Relaxed structures from a DFT study of W on Si's site at the C core of the basal 30° Shockley partial in SiC (P63mc)

They can include metastable forms and reference structures, such as a clean host or a free molecule. Learned potentials proposed many of the starting structures, and made any amorphous part.

The defect in the dipole's cell (C448Si447W, charge +1, net moment 1 μB), relaxed in r2SCAN:
896
Lattice="19.1785 -20.1684 -0.681 18.2296 20.1684 0.7312 0 0 12.3107" pbc="T T T"
Si 17.155 0.31 0.034
Si 20.82 -2.2 0.135
C 15.402 -0.331 0.09
Si 11.92 0.228 0.064
C 17.266 -17.957 0.19
Si 20.824 -17.331 0.192
C 20.882 -15.441 0.248
C 20.897 -5.353 0.243
Si 19.106 -4.729 0.23
C 19.053 -2.834 0.16
C 24.432 -2.801 0.187
Si 15.497 -2.223 0.195
Si 26.209 -2.138 0.198
C 15.55 -15.434 0.285
Si 19.106 -14.808 0.259
C 19.138 -12.913 0.29
C 24.495 -12.921 0.315
Si 15.582 -12.288 0.324
Si 20.92 -12.287 0.291
C 15.591 -10.403 0.325
C 20.93 -10.397 0.303
Si 17.367 -9.772 0.302
Si 22.711 -9.76 0.325
C 17.361 -7.879 0.285
C 22.705 -7.86 0.319
Si 15.583 -7.262 0.299
Si 20.917 -7.243 0.285
C 15.563 -5.376 0.272
Si 13.784 -4.76 0.31
Si 24.473 -4.696 0.28
C 13.745 -2.865 0.274
Si 10.253 -2.317 0.331
C 13.804 -12.903 0.364
Si 26.282 -12.299 0.365
C 10.257 -10.39 0.426
C 26.286 -10.4 0.388
Si 12.036 -9.775 0.375
C 12.033 -7.891 0.355
Si 10.253 -7.286 0.415
Si 26.284 -7.21 0.394
C 10.25 -5.411 0.418
C 26.28 -5.3 0.36
Si 28.069 -9.765 0.456
C 28.066 -7.856 0.48
Si 8.48 -4.786 0.49
Si 29.895 -4.699 0.545
C 8.489 -2.899 0.523
Si 8.651 0.214 0.543
C 31.673 -5.351 0.597
C 29.939 -2.802 0.604
Si 4.993 -2.223 0.642
C 3.217 -2.844 0.66
Si 31.752 -2.192 0.689
C 5.069 -0.326 0.738
C 31.879 -0.298 0.836
Si 3.316 0.312 0.77
Si 35.417 0.321 0.835
Si 30.141 0.344 0.91
C 3.417 2.204 0.869
Si 6.988 2.814 0.932
C 8.814 2.163 1.032
C 30.201 2.242 1.025
Si 33.736 2.845 0.96
C 7.077 4.697 0.999
Si 5.284 5.35 0.966
Si 28.48 2.971 1.142
Si 32.015 5.375 1.069
C 10.696 7.222 1.138
C 28.49 4.827 1.163
Si 10.721 5.321 1.165
Si 26.711 5.42 1.241
C 26.709 7.298 1.232
Si 12.481 7.862 1.216
Si 28.488 7.904 1.172
C 12.467 9.756 1.221
Si 24.927 10.399 1.226
C 24.929 12.282 1.22
C 25 2.252 1.317
C 12.51 4.683 1.275
C 23.184 4.753 1.324
Si 16.086 5.352 1.336
Si 21.408 5.373 1.345
C 16.055 7.246 1.29
C 21.386 7.265 1.312
Si 17.833 7.877 1.308
Si 23.156 7.897 1.285
C 17.82 9.766 1.294
C 23.15 9.777 1.265
Si 14.252 10.393 1.266
Si 19.599 10.4 1.293
C 14.254 12.291 1.284
C 19.604 12.293 1.298
Si 12.473 12.924 1.25
Si 17.828 12.916 1.308
Si 23.158 12.908 1.267
C 17.852 14.805 1.337
C 23.173 14.793 1.296
Si 16.08 15.438 1.338
Si 21.408 15.43 1.333
Si 25.075 0.352 1.438
C 14.379 2.188 1.445
C 19.713 2.215 1.432
Si 12.586 2.788 1.398
Si 17.929 2.837 1.433
Si 23.227 2.865 1.374
C 17.87 4.726 1.364
C 16.131 17.334 1.398
Si 17.919 17.964 1.414
C 23.344 -0.298 1.528
Si 19.813 0.32 1.538
C 18 19.859 1.491
C 18.064 -0.322 1.578
Si 14.474 0.294 1.611
C 19.926 -17.959 1.717
Si 18.16 -17.328 1.737
C 16.396 -2.847 1.734
C 21.73 -2.823 1.697
Si 18.154 -2.211 1.688
Si 23.502 -2.182 1.691
C 12.68 -0.363 1.706
C 18.211 -15.439 1.792
Si 16.442 -14.805 1.823
Si 21.782 -14.811 1.797
C 21.814 -12.914 1.829
Si 18.248 -12.289 1.834
C 18.258 -10.401 1.84
Si 20.036 -9.767 1.839
C 14.694 -7.88 1.847
C 20.03 -7.871 1.825
Si 18.247 -7.253 1.817
C 18.226 -5.365 1.781
C 23.581 -5.334 1.821
Si 16.443 -4.741 1.793
Si 21.782 -4.718 1.776
C 27.207 -2.722 1.817
Si 12.838 -2.246 1.811
C 16.469 -12.912 1.854
Si 12.923 -12.275 1.913
Si 23.599 -12.289 1.853
C 12.927 -10.397 1.905
C 23.607 -10.394 1.871
Si 14.701 -9.772 1.866
Si 25.39 -9.756 1.917
C 25.387 -7.847 1.922
Si 12.913 -7.268 1.882
Si 23.596 -7.229 1.863
C 12.895 -5.378 1.866
Si 11.115 -4.76 1.94
Si 27.191 -4.654 1.905
C 11.069 -2.827 1.944
Si 9.364 -9.775 1.973
C 9.362 -7.897 1.959
Si 7.589 -7.276 2.018
Si 28.965 -7.223 2.037
C 7.598 -5.397 2.038
C 28.975 -5.319 2.053
Si 5.838 -4.749 2.099
Si 7.666 -2.257 2.103
Si 29.051 -2.16 2.145
Si 32.581 -4.722 2.16
C 5.878 -2.85 2.154
C 32.631 -2.826 2.227
Si 2.343 -2.209 2.21
C 7.834 -0.344 2.173
Si 34.429 -2.201 2.265
C 2.416 -0.313 2.287
Si 0.661 0.319 2.312
Si 6.014 0.293 2.265
Si 27.636 0.55 2.348
C 34.519 -0.306 2.363
Si 32.76 0.329 2.401
C 6.11 2.18 2.443
Si 4.324 2.825 2.428
C 29.274 -0.294 2.455
C 32.843 2.219 2.494
C 4.386 4.716 2.487
Si 31.09 2.861 2.566
C 9.797 4.662 2.646
C 31.124 4.75 2.614
Si 7.997 5.32 2.566
C 8.008 7.226 2.587
C 27.621 2.369 2.705
Si 9.819 2.762 2.67
Si 29.369 5.418 2.694
C 29.376 7.296 2.703
Si 9.793 7.859 2.665
C 9.787 9.759 2.685
Si 25.853 2.918 2.826
C 25.828 4.791 2.799
Si 13.41 5.336 2.817
Si 24.056 5.397 2.846
C 13.38 7.234 2.77
C 24.044 7.282 2.821
Si 15.161 7.87 2.818
Si 20.497 7.885 2.848
Si 25.819 7.903 2.777
C 15.146 9.76 2.811
C 20.487 9.771 2.83
C 25.816 9.778 2.757
Si 11.571 10.396 2.751
Si 16.928 10.396 2.831
Si 22.263 10.402 2.809
C 11.57 12.301 2.775
C 16.933 12.292 2.842
C 22.268 12.291 2.808
Si 15.154 12.917 2.832
Si 20.495 12.915 2.837
C 11.627 2.137 2.91
C 22.36 2.229 2.932
C 15.2 4.715 2.879
C 20.531 4.736 2.897
Si 18.751 5.362 2.895
C 18.723 7.256 2.854
C 15.178 14.808 2.862
C 20.516 14.802 2.867
Si 18.747 15.436 2.885
C 18.793 17.33 2.942
C 26.056 -0.248 2.991
Si 22.45 0.335 3.049
C 17.053 2.206 2.985
Si 15.265 2.827 2.969
Si 20.583 2.848 2.956
C 15.413 -0.336 3.14
C 20.702 -0.312 3.096
Si 17.161 0.309 3.095
C 19.052 -2.834 3.241
Si 20.817 -2.2 3.215
C 17.266 -17.957 3.266
Si 20.826 -17.332 3.268
C 20.882 -15.442 3.325
Si 19.107 -14.808 3.336
C 15.564 -5.377 3.346
C 20.896 -5.354 3.322
Si 19.106 -4.729 3.309
C 13.747 -2.87 3.335
C 24.449 -2.788 3.263
Si 15.498 -2.226 3.262
Si 26.237 -2.118 3.282
Si 11.803 0.25 3.303
C 15.55 -15.434 3.362
C 13.805 -12.903 3.441
C 19.138 -12.913 3.368
C 24.497 -12.922 3.392
Si 15.583 -12.288 3.4
Si 20.92 -12.288 3.369
C 15.591 -10.403 3.399
C 20.93 -10.397 3.381
Si 17.367 -9.772 3.379
Si 22.71 -9.761 3.403
C 12.033 -7.891 3.432
C 17.362 -7.879 3.361
C 22.704 -7.862 3.397
Si 15.583 -7.263 3.376
Si 20.917 -7.244 3.363
C 26.282 -5.3 3.436
Si 13.786 -4.762 3.385
Si 24.479 -4.689 3.357
C 10.256 -10.388 3.504
C 26.287 -10.402 3.465
Si 12.036 -9.775 3.451
Si 28.069 -9.764 3.534
Si 10.253 -7.287 3.483
Si 26.284 -7.21 3.471
C 10.248 -5.413 3.488
C 28.066 -7.855 3.557
Si 8.476 -4.789 3.577
Si 29.893 -4.7 3.627
C 8.475 -2.909 3.633
Si 10.232 -2.316 3.592
C 31.672 -5.351 3.676
C 3.219 -2.843 3.731
C 29.935 -2.804 3.694
Si 4.996 -2.221 3.711
Si 31.747 -2.187 3.774
C 5.08 -0.324 3.779
Si 3.321 0.312 3.826
Si 8.601 0.269 3.83
C 31.859 -0.294 3.932
Si 35.418 0.321 3.913
C 3.419 2.202 3.944
Si 30.101 0.352 4.005
Si 7.031 2.81 4.019
Si 33.735 2.846 4.037
Si 5.292 5.348 4.043
C 8.814 2.145 4.085
C 30.204 2.24 4.109
C 7.08 4.698 4.075
Si 32.016 5.375 4.146
Si 7.107 7.865 4.122
C 10.223 -0.504 4.153
Si 28.474 2.928 4.229
C 28.486 4.803 4.245
Si 10.709 5.312 4.218
C 10.694 7.219 4.211
Si 28.487 7.906 4.25
C 12.509 4.692 4.343
Si 26.713 5.415 4.319
C 26.71 7.295 4.309
Si 12.478 7.859 4.293
C 12.467 9.756 4.299
C 23.151 9.777 4.342
Si 14.251 10.393 4.343
Si 24.927 10.4 4.303
C 24.929 12.283 4.296
Si 12.473 12.924 4.328
Si 23.159 12.909 4.341
C 25 2.261 4.391
Si 12.556 2.8 4.445
Si 23.228 2.866 4.449
C 17.87 4.726 4.443
C 23.184 4.754 4.401
Si 16.085 5.352 4.416
Si 21.408 5.374 4.422
C 16.055 7.247 4.369
C 21.386 7.266 4.389
Si 17.832 7.878 4.387
Si 23.156 7.897 4.362
C 17.82 9.766 4.372
Si 19.599 10.4 4.371
C 14.254 12.292 4.361
C 19.604 12.293 4.376
Si 17.828 12.916 4.386
C 17.852 14.805 4.415
C 23.174 14.795 4.367
Si 16.08 15.438 4.416
Si 21.408 15.431 4.408
Si 25.115 0.369 4.499
C 14.368 2.192 4.505
C 19.711 2.215 4.512
Si 17.927 2.836 4.514
C 16.131 17.333 4.476
Si 17.919 17.963 4.491
C 23.365 -0.289 4.589
Si 19.804 0.319 4.618
C 18 19.859 4.57
C 18.047 -0.321 4.66
Si 14.546 0.296 4.67
C 19.926 -17.96 4.793
Si 18.16 -17.329 4.814
C 16.386 -2.843 4.813
C 21.735 -2.82 4.771
Si 18.148 -2.21 4.767
Si 23.507 -2.174 4.763
C 12.853 -0.366 4.755
C 18.211 -15.44 4.87
Si 16.442 -14.805 4.901
Si 21.782 -14.809 4.874
C 16.468 -12.912 4.932
C 21.814 -12.913 4.906
Si 18.248 -12.289 4.912
Si 23.601 -12.291 4.93
C 18.257 -10.401 4.917
C 23.608 -10.395 4.949
Si 14.706 -9.778 4.944
Si 20.036 -9.767 4.917
C 14.705 -7.894 4.924
C 20.029 -7.871 4.903
Si 18.245 -7.253 4.895
Si 23.597 -7.229 4.939
C 12.928 -5.419 4.943
C 18.223 -5.364 4.859
C 23.583 -5.335 4.895
Si 16.438 -4.74 4.872
Si 21.785 -4.716 4.853
C 27.198 -2.732 4.898
Si 12.878 -2.264 4.881
Si 12.923 -12.275 4.99
C 12.928 -10.396 4.983
Si 25.391 -9.757 4.994
C 9.365 -7.889 5.037
C 25.388 -7.847 5
Si 12.93 -7.288 4.96
Si 11.155 -4.839 5.014
Si 27.188 -4.658 4.984
C 11.169 -3.007 5.014
Si 9.366 -9.771 5.051
Si 7.588 -7.279 5.096
Si 28.965 -7.224 5.115
C 7.59 -5.404 5.117
C 28.973 -5.322 5.132
Si 5.827 -4.757 5.177
Si 32.582 -4.723 5.237
C 5.842 -2.869 5.233
Si 7.599 -2.253 5.186
Si 29.022 -2.148 5.224
C 32.636 -2.829 5.303
Si 2.35 -2.21 5.287
Si 34.431 -2.201 5.341
C 7.612 -0.356 5.272
C 2.433 -0.314 5.361
C 34.525 -0.307 5.438
Si 0.668 0.317 5.388
Si 5.923 0.302 5.355
C 29.161 -0.263 5.516
Si 32.772 0.33 5.47
C 6.095 2.188 5.514
Si 4.324 2.833 5.503
C 32.846 2.22 5.572
Si 31.095 2.863 5.64
C 4.384 4.721 5.563
Si 8 5.315 5.639
Si 9.805 2.745 5.685
C 9.798 4.655 5.711
C 31.125 4.752 5.691
C 8.008 7.223 5.666
Si 9.792 7.855 5.739
C 27.592 2.372 5.779
Si 29.371 5.421 5.763
C 13.377 7.231 5.848
C 29.377 7.297 5.777
C 9.787 9.756 5.763
C 25.817 9.78 5.834
Si 11.57 10.395 5.828
C 10.245 -0.515 5.892
Si 25.839 2.929 5.901
C 25.823 4.798 5.878
Si 13.401 5.331 5.892
Si 24.053 5.401 5.924
C 18.724 7.256 5.932
C 24.043 7.285 5.899
Si 15.158 7.869 5.895
Si 20.497 7.885 5.926
Si 25.819 7.904 5.853
C 15.145 9.76 5.888
C 20.488 9.771 5.908
Si 16.928 10.395 5.909
Si 22.264 10.403 5.886
C 11.569 12.3 5.853
C 16.932 12.291 5.92
C 22.269 12.293 5.885
Si 15.154 12.916 5.909
Si 20.496 12.915 5.914
C 15.179 14.807 5.939
C 20.517 14.803 5.943
C 25.949 -0.286 6.048
C 11.641 2.156 5.967
C 22.365 2.23 6.009
Si 15.245 2.825 6.04
Si 20.587 2.847 6.033
C 15.194 4.714 5.958
C 20.532 4.736 5.974
Si 18.753 5.363 5.972
Si 18.749 15.436 5.963
C 18.796 17.331 6.019
Si 22.462 0.335 6.116
Si 27.59 0.554 6.142
C 17.041 2.206 6.064
C 15.4 -0.33 6.247
C 20.711 -0.312 6.168
Si 11.871 0.263 6.204
Si 17.153 0.311 6.191
C 17.266 -17.957 6.345
Si 20.823 -17.331 6.345
C 19.054 -2.835 6.316
C 24.432 -2.801 6.342
Si 20.821 -2.2 6.29
C 15.549 -15.434 6.44
C 20.882 -15.441 6.402
Si 19.107 -14.808 6.413
C 19.138 -12.913 6.445
Si 20.92 -12.288 6.446
C 17.361 -7.879 6.44
Si 20.917 -7.244 6.44
C 15.563 -5.376 6.427
C 20.897 -5.353 6.399
Si 19.107 -4.73 6.385
Si 24.473 -4.696 6.435
C 13.744 -2.863 6.431
Si 15.496 -2.221 6.35
Si 26.209 -2.137 6.353
C 13.804 -12.903 6.519
C 24.499 -12.926 6.47
Si 15.582 -12.288 6.48
C 15.591 -10.403 6.48
C 20.93 -10.397 6.458
C 26.286 -10.403 6.543
Si 12.036 -9.776 6.53
Si 17.367 -9.772 6.457
Si 22.711 -9.761 6.48
C 12.033 -7.893 6.51
C 22.705 -7.861 6.474
Si 15.582 -7.262 6.454
Si 26.284 -7.21 6.55
C 26.28 -5.3 6.516
Si 13.784 -4.758 6.466
Si 10.249 -2.321 6.485
C 10.257 -10.39 6.581
Si 28.069 -9.767 6.611
C 28.066 -7.857 6.636
Si 10.254 -7.287 6.57
C 10.25 -5.414 6.572
Si 8.479 -4.79 6.642
Si 29.895 -4.699 6.7
C 8.486 -2.911 6.676
Si 8.661 0.239 6.725
C 31.673 -5.351 6.753
C 3.216 -2.845 6.814
C 29.939 -2.802 6.76
Si 4.991 -2.226 6.795
Si 31.752 -2.192 6.845
C 5.064 -0.33 6.887
Si 3.315 0.311 6.922
C 31.879 -0.298 6.991
Si 35.417 0.321 6.99
C 3.414 2.202 7.018
Si 30.141 0.344 7.065
C 8.839 2.108 7.119
Si 7.038 2.788 7.08
Si 33.735 2.845 7.115
Si 5.295 5.34 7.118
C 30.202 2.242 7.18
C 7.086 4.683 7.15
Si 32.015 5.374 7.224
Si 7.107 7.863 7.197
Si 28.48 2.971 7.298
C 28.49 4.827 7.318
Si 10.7 5.301 7.285
C 10.69 7.212 7.288
Si 28.487 7.904 7.327
C 12.499 4.686 7.426
Si 26.711 5.42 7.396
C 16.055 7.247 7.445
C 26.708 7.298 7.387
Si 12.475 7.856 7.369
Si 23.156 7.897 7.44
C 12.465 9.754 7.377
C 17.819 9.766 7.45
C 23.15 9.777 7.42
Si 14.25 10.391 7.421
Si 19.599 10.4 7.448
Si 24.927 10.399 7.381
C 14.253 12.291 7.439
C 24.929 12.281 7.374
Si 12.473 12.924 7.406
Si 23.158 12.907 7.421
C 23.172 14.791 7.449
C 25.001 2.252 7.472
Si 12.53 2.791 7.519
Si 23.227 2.865 7.529
C 17.87 4.727 7.519
C 23.185 4.753 7.479
Si 16.085 5.353 7.49
Si 21.408 5.373 7.501
C 21.386 7.265 7.467
Si 17.832 7.878 7.464
C 19.604 12.293 7.453
Si 17.828 12.915 7.463
C 17.852 14.805 7.493
Si 16.08 15.438 7.493
Si 21.407 15.429 7.487
Si 25.075 0.352 7.594
C 14.344 2.19 7.587
C 19.713 2.215 7.586
Si 17.929 2.838 7.586
C 16.13 17.333 7.554
Si 17.919 17.963 7.569
C 17.999 19.859 7.646
C 18.064 -0.323 7.732
C 23.345 -0.298 7.684
Si 19.813 0.32 7.692
Si 18.154 -2.212 7.843
Si 23.503 -2.182 7.846
Si 14.459 0.297 7.759
C 19.925 -17.959 7.871
Si 18.16 -17.328 7.892
C 18.211 -15.439 7.947
Si 21.783 -14.813 7.95
C 18.226 -5.365 7.936
Si 16.443 -4.741 7.948
Si 21.783 -4.718 7.932
C 16.397 -2.848 7.888
C 21.731 -2.823 7.852
C 12.665 -0.35 7.85
Si 16.442 -14.805 7.978
C 16.469 -12.913 8.009
C 21.815 -12.915 7.983
Si 18.248 -12.289 7.989
Si 23.6 -12.291 8.005
C 18.258 -10.401 7.995
C 23.608 -10.396 8.025
Si 14.701 -9.772 8.022
Si 20.036 -9.767 7.994
C 14.694 -7.881 8.002
C 20.03 -7.872 7.981
Si 12.913 -7.269 8.037
Si 18.247 -7.253 7.972
Si 23.596 -7.229 8.018
C 12.894 -5.38 8.02
C 23.582 -5.335 7.976
C 27.207 -2.722 7.973
Si 12.831 -2.237 7.96
Si 12.923 -12.275 8.069
C 12.927 -10.397 8.061
Si 9.364 -9.775 8.129
Si 25.39 -9.757 8.07
C 9.362 -7.898 8.115
C 25.387 -7.848 8.077
Si 11.115 -4.761 8.094
Si 27.191 -4.655 8.061
C 11.068 -2.831 8.1
Si 7.589 -7.278 8.173
Si 28.965 -7.223 8.192
C 7.597 -5.401 8.193
C 28.975 -5.319 8.208
Si 5.834 -4.756 8.254
Si 32.581 -4.722 8.316
C 5.869 -2.862 8.309
Si 7.655 -2.278 8.251
Si 29.051 -2.16 8.3
C 7.805 -0.392 8.312
C 32.631 -2.826 8.383
Si 2.343 -2.21 8.365
Si 34.429 -2.201 8.42
C 2.414 -0.314 8.44
Si 6.007 0.279 8.412
C 34.519 -0.306 8.519
Si 0.66 0.319 8.466
Si 27.636 0.55 8.503
C 29.274 -0.294 8.61
Si 32.76 0.329 8.556
C 6.098 2.171 8.576
Si 4.322 2.821 8.572
C 4.386 4.713 8.639
C 32.843 2.219 8.65
Si 9.763 2.722 8.733
Si 31.091 2.861 8.721
Si 7.992 5.311 8.713
C 8.004 7.22 8.743
C 9.785 4.639 8.786
C 31.124 4.75 8.769
Si 29.369 5.418 8.85
Si 9.788 7.85 8.813
C 9.787 9.752 8.841
C 27.621 2.369 8.861
C 13.377 7.231 8.924
C 29.376 7.296 8.858
Si 25.819 7.903 8.932
C 25.816 9.778 8.913
Si 11.57 10.393 8.906
C 11.569 12.298 8.93
Si 25.854 2.918 8.981
C 15.196 4.713 9.03
C 25.828 4.791 8.954
Si 13.404 5.334 8.962
Si 18.751 5.362 9.05
Si 24.056 5.397 9.002
C 18.723 7.256 9.009
C 24.044 7.282 8.977
Si 15.159 7.868 8.972
Si 20.497 7.885 9.004
C 15.145 9.759 8.966
C 20.487 9.771 8.985
Si 16.928 10.395 8.986
Si 22.263 10.402 8.964
C 16.932 12.291 8.998
C 22.268 12.291 8.963
Si 15.153 12.916 8.987
Si 20.495 12.914 8.992
C 15.178 14.807 9.017
C 20.516 14.801 9.022
Si 18.747 15.435 9.041
C 26.056 -0.248 9.147
C 11.599 2.136 9.075
C 17.05 2.205 9.132
C 22.36 2.23 9.087
Si 15.26 2.824 9.105
Si 20.583 2.848 9.11
C 20.531 4.736 9.052
C 18.792 17.33 9.097
Si 17.159 0.309 9.245
Si 22.45 0.335 9.204
C 15.411 -0.337 9.287
C 20.702 -0.312 9.25
C 17.266 -17.957 9.422
Si 20.825 -17.332 9.422
C 19.052 -2.834 9.396
C 24.449 -2.788 9.418
Si 15.497 -2.227 9.413
Si 20.817 -2.2 9.37
Si 26.237 -2.118 9.437
Si 11.797 0.246 9.448
C 15.55 -15.434 9.517
C 20.882 -15.442 9.479
Si 19.107 -14.808 9.491
C 19.138 -12.913 9.523
C 24.495 -12.923 9.547
Si 20.92 -12.288 9.523
C 20.93 -10.398 9.536
Si 17.367 -9.772 9.534
C 17.362 -7.879 9.516
Si 15.583 -7.263 9.531
Si 20.917 -7.244 9.518
C 15.564 -5.377 9.501
C 20.896 -5.354 9.478
Si 13.785 -4.763 9.536
Si 19.106 -4.73 9.464
Si 24.479 -4.69 9.512
C 13.746 -2.871 9.483
C 13.805 -12.903 9.596
Si 15.583 -12.288 9.556
Si 26.282 -12.301 9.592
C 15.591 -10.403 9.555
C 26.286 -10.402 9.619
Si 12.036 -9.775 9.606
Si 22.71 -9.761 9.557
C 12.033 -7.892 9.588
C 22.704 -7.862 9.552
Si 10.253 -7.288 9.639
Si 26.284 -7.21 9.626
C 10.248 -5.414 9.644
C 26.283 -5.3 9.591
C 10.256 -10.389 9.659
Si 28.069 -9.767 9.688
C 28.066 -7.857 9.712
Si 8.476 -4.795 9.732
Si 10.229 -2.322 9.743
C 31.672 -5.352 9.831
Si 29.893 -4.7 9.783
C 8.472 -2.918 9.787
C 29.935 -2.804 9.85
C 3.216 -2.845 9.887
Si 4.993 -2.227 9.865
Si 31.747 -2.188 9.93
C 5.074 -0.329 9.934
Si 8.56 0.213 9.937
Si 3.318 0.311 9.981
C 31.859 -0.294 10.087
Si 35.419 0.321 10.068
C 8.73 2.076 10.122
C 3.418 2.202 10.095
Si 6.988 2.798 10.146
Si 30.101 0.352 10.16
Si 33.736 2.846 10.192
C 7.073 4.69 10.227
Si 5.285 5.347 10.194
C 10.212 -0.501 10.3
C 30.204 2.24 10.264
Si 10.705 5.293 10.345
Si 32.016 5.375 10.302
Si 28.474 2.927 10.385
C 28.486 4.803 10.4
C 10.688 7.203 10.367
Si 12.477 7.852 10.448
Si 28.487 7.906 10.405
C 25 2.261 10.546
C 12.507 4.687 10.498
Si 26.713 5.415 10.475
C 16.054 7.245 10.523
C 21.386 7.265 10.544
C 26.71 7.295 10.465
Si 17.832 7.877 10.541
Si 23.156 7.897 10.518
C 12.464 9.75 10.455
C 17.819 9.765 10.527
C 23.15 9.777 10.498
Si 14.25 10.39 10.498
Si 19.598 10.399 10.526
Si 24.927 10.4 10.458
C 14.253 12.29 10.517
C 19.604 12.292 10.531
C 24.929 12.283 10.452
Si 12.472 12.923 10.483
Si 17.828 12.915 10.541
Si 23.158 12.907 10.498
C 23.172 14.791 10.524
C 14.388 2.186 10.649
Si 12.592 2.8 10.578
Si 23.228 2.866 10.604
C 17.868 4.725 10.597
C 23.184 4.754 10.556
Si 16.083 5.35 10.568
Si 21.408 5.374 10.578
C 17.852 14.805 10.571
Si 16.08 15.438 10.571
Si 21.407 15.429 10.563
C 16.131 17.333 10.631
Si 17.919 17.963 10.647
C 23.365 -0.289 10.744
Si 25.115 0.369 10.654
C 19.71 2.215 10.665
Si 17.926 2.835 10.664
C 18 19.859 10.725
C 18.046 -0.321 10.813
Si 14.551 0.289 10.818
Si 19.803 0.319 10.772
C 19.928 -17.96 10.949
C 21.735 -2.82 10.927
Si 18.147 -2.211 10.921
Si 23.507 -2.174 10.918
C 12.858 -0.378 10.898
Si 18.161 -17.329 10.97
C 18.212 -15.439 11.025
Si 21.779 -14.808 11.029
C 18.223 -5.364 11.014
Si 16.438 -4.74 11.026
Si 21.785 -4.716 11.008
C 16.385 -2.843 10.967
Si 12.882 -2.273 11.031
Si 16.442 -14.805 11.056
C 16.468 -12.912 11.087
C 21.813 -12.912 11.061
Si 12.923 -12.274 11.146
Si 18.248 -12.289 11.067
Si 23.599 -12.289 11.084
C 12.928 -10.396 11.139
C 18.257 -10.401 11.073
C 23.607 -10.394 11.103
Si 14.706 -9.777 11.099
Si 20.036 -9.767 11.072
Si 25.39 -9.756 11.149
C 14.705 -7.893 11.079
C 20.029 -7.871 11.059
Si 12.93 -7.287 11.115
Si 18.245 -7.253 11.05
Si 23.596 -7.229 11.094
C 12.927 -5.417 11.098
C 23.583 -5.335 11.05
Si 27.188 -4.658 11.139
C 27.198 -2.732 11.054
Si 9.366 -9.771 11.207
C 9.365 -7.889 11.193
C 25.387 -7.847 11.155
Si 11.154 -4.838 11.17
C 11.167 -3.002 11.17
Si 7.588 -7.279 11.253
Si 28.965 -7.225 11.27
C 7.59 -5.403 11.275
C 28.973 -5.323 11.286
Si 5.825 -4.76 11.333
Si 7.594 -2.267 11.339
Si 32.582 -4.724 11.392
C 5.838 -2.872 11.39
Si 2.35 -2.21 11.443
Si 29.022 -2.148 11.379
C 7.602 -0.371 11.423
C 32.636 -2.829 11.458
Si 34.432 -2.201 11.496
C 2.434 -0.313 11.518
Si 0.669 0.318 11.544
Si 5.914 0.296 11.509
C 34.526 -0.307 11.593
Si 32.772 0.33 11.625
C 29.161 -0.263 11.671
C 6.088 2.186 11.668
C 32.847 2.22 11.727
Si 4.314 2.833 11.657
C 4.381 4.722 11.719
W 9.847 2.667 11.78
Si 31.095 2.863 11.795
C 31.125 4.751 11.846
Si 7.964 5.331 11.79
C 8 7.23 11.821
C 27.591 2.372 11.934
C 9.778 4.686 11.902
Si 29.371 5.421 11.919
C 29.377 7.297 11.933
Si 9.79 7.851 11.896
C 9.786 9.753 11.918
C 10.256 -0.486 12.027
C 25.823 4.798 12.033
Si 13.404 5.33 12.049
C 13.377 7.228 12.004
Si 25.819 7.904 12.009
C 15.145 9.758 12.044
C 25.817 9.78 11.99
Si 11.57 10.394 11.984
Si 22.264 10.403 12.042
C 11.569 12.299 12.008
C 22.269 12.292 12.042
C 11.785 2.115 12.147
Si 25.839 2.929 12.056
C 15.195 4.711 12.112
C 20.532 4.736 12.129
Si 18.752 5.361 12.127
Si 24.053 5.401 12.079
C 18.724 7.255 12.087
C 24.043 7.285 12.055
Si 15.159 7.867 12.05
Si 20.497 7.885 12.081
C 20.487 9.771 12.063
Si 16.928 10.395 12.064
C 16.932 12.291 12.075
Si 15.154 12.915 12.064
Si 20.496 12.915 12.07
C 15.179 14.806 12.094
C 20.517 14.803 12.1
Si 18.749 15.436 12.119
C 25.948 -0.286 12.203
C 17.047 2.205 12.218
C 22.364 2.229 12.164
Si 15.256 2.822 12.195
Si 20.585 2.847 12.188
C 18.796 17.331 12.175
C 20.71 -0.312 12.323
Si 22.461 0.335 12.271
Si 27.59 0.554 12.297
